Calculated properties

At the r2SCAN+rVV10 level, Mn_Zr in free-standing monolayer 1T-ZrS2 (remark: not checked against measurements) shows a formation energy when neutral (from α-Mn and hcp Zr) of 3.56 eV.
At the rev-vdW-DF2 level, Mo-site Ge in free-standing 2H-MoTe2 single layer (remark: a lower bound, as the guest's own compounds aren't counted; not checked against measurements) shows a formation energy at q = 0 under molybdenum-rich conditions with diamond-cubic germanium as the Ge source of 3.05 eV and a formation energy at q = 0 under tellurium-rich conditions with diamond-cubic germanium as the Ge source of 2.52 eV.
At the rev-vdW-DF2 level, W-site Rh in free-standing 2H-WSe2 single layer (remark: not checked against measurements) shows a neutral defect formation energy E_f with respect to fcc rhodium and bcc tungsten of 2.78 eV.
At the HSE06 level, Nb on B's site in free-standing monolayer h-BN (remark: depends on the cell's size; a lower bound, as the guest's own compounds aren't counted; not checked against measurements) shows a formation energy of the neutral defect, B-rich, relative to body-centred cubic Nb of 5.95 eV and a formation energy of the neutral defect, N-rich, relative to body-centred cubic Nb of 3.28 eV.
According to r2SCAN+rVV10, V_S defect in a suspended 1T-PtS2 monolayer (remark: not checked against measurements) has a formation energy of the neutral defect relative to α-S of 2.02 eV, a neutral-state formation energy at the Pt-rich chemical potential limit of 1.47 eV and a neutral-state formation energy at the S-rich chemical potential limit of 2.02 eV.
According to HSE06, Mo-site Ir in free-standing 2H-MoSe2 single layer (remark: a hybrid suits the metal reservoir poorly; not checked against measurements) has a neutral defect formation energy E_f with respect to fcc iridium and bcc molybdenum of 3.23 eV.
At the HSE06 level, an adatom of Ti on free-standing puckered monolayer SnS (remark: the same atoms are lower as another defect; depends on the cell's size; not checked against measurements) shows a ΔH_f for q = 0 with hcp Ti as the reservoir of 1.55 eV.
At the r2SCAN+rVV10 level, substrate-free 1L 2H-WS2 with one Ge adatom (remark: not checked against measurements) shows a formation energy when neutral (from diamond-structure Ge) of 2.89 eV.
According to r2SCAN+rVV10, Mo-site Ir in free-standing 2H-MoS2 single layer (remark: a lower bound, as the guest's own compounds aren't counted; not checked against measurements) has a defect formation energy in the neutral charge state, Mo-rich limit, bulk fcc Ir as the Ir reservoir of 4.37 eV and a defect formation energy in the neutral charge state, S-rich limit, bulk fcc Ir as the Ir reservoir of 1.60 eV.
At the r2SCAN+rVV10 level, Cu_Pt in free-standing monolayer 1T-PtSe2 (remark: a lower bound, as the guest's own compounds aren't counted; not checked against measurements) shows a defect formation energy in the neutral charge state, Pt-rich limit, bulk fcc Cu as the Cu reservoir of 1.89 eV and a defect formation energy in the neutral charge state, Se-rich limit, bulk fcc Cu as the Cu reservoir of 0.83 eV.
At the rev-vdW-DF2 level, Cl at the S site of monolayer GeS in its puckered, phosphorene-type phase (free-standing) (remark: the same atoms are lower as another defect; a lower bound, as the guest's own compounds aren't counted; not checked against measurements) shows a neutral dopant formation energy in Ge-rich conditions with Cl2(g) as the Cl reference of 0.06 eV and a neutral dopant formation energy in S-rich conditions with Cl2(g) as the Cl reference of 0.53 eV.
At the HSE06 level, Br_S defect in a free-standing GaS monolayer (remark: not checked against measurements) shows an E_f (q = 0) vs. solid Br and α-S of 1.78 eV.